Computed values

Compound  Symmetry  System  Theory  Remark  Result
V3Al2C  P4_132, no. 213  -  DFT-PBEsol  -  density of states within about 0.4 eV of the Fermi level 0.534 states/eV per atom
wurtzite ZnSe  -  Ag_Zn defect, 1/18 substitution  r2SCAN+rVV10  -  substitution energy 2.24 eV
K2PbZrSe4  P2/m, no. 10  As_Se defect (6-fold site), 1/16 substitution  r2SCAN+rVV10  -  calculated widest gap near the Fermi level 0.658 eV; calculated gap between filled and empty levels 0.000 eV
(001)-oriented Au2Cu surface  I4/mmm, no. 139  21.9 Å thick layer  r2SCAN+SOC  doubtful: it includes the strain energy of another functional's geometry  surface energy 0.88 J/m²
SrW2O6  C2/m  (010) surface, 4.4 Å film  DFT-r2SCAN  -  ionization energy 6.57 eV
tetragonal perovskite SrHfO3  -  Sc_Sr defect, 1/6 substitution  HISS  -  net spin moment of the cell 1 μB; largest spin moment on one atom 0.751 μB
Zr3NbAl2C2  P3m1  neutral Nb-on-Zr antisite (site 1 of 3), 32-atom cell, from the pure elements  DFT-PBEsol  -  formation energy 0.31 eV
2H-NbSe2  P63/mmc  -  rVV10  -  density of states within about 0.4 eV of the Fermi level 0.755 states/eV per atom
MgScGa6  P4/mmm, no. 123  -  r2SCAN+SOC  -  density of states within about 0.4 eV of the Fermi level 0.373 states/eV per atom
Zn2Ga3AlIn2  C2/m  -  DFT-HSE06  -  calculated band gap 0.00 eV
Ga5AlAs3Sb3  Pm, no. 6  -  SOGGA  -  calculated gap between filled and empty levels 0.000 eV
Pd5AuIn2  I4/mmm, no. 139  -  vdW-DF2  doubtful  density of states within about 0.4 eV of the Fermi level 0.444 states/eV per atom
Ta4ZnC2P  P-6m2  In substituting for Zn, 1 in 4  WC  -  density of states within about 0.4 eV of the Fermi level 0.332 states/eV per atom
Sb4O5Cl2  P21/c  Se substituting for Cl, 1 in 8  DFT-PBEsol  -  substitution energy 2.32 eV
(11-20)-oriented Ti4C2SbP surface  P-6m2, no. 187  4.8 Å thick layer  DFT-r2SCAN  -  surface energy 2.07 J/m²
Mn3Ru3ZnP4  P-6m2  B substituting for P (9-fold site), 1 in 12  DFT-r2SCAN  -  substitution energy 0.71 eV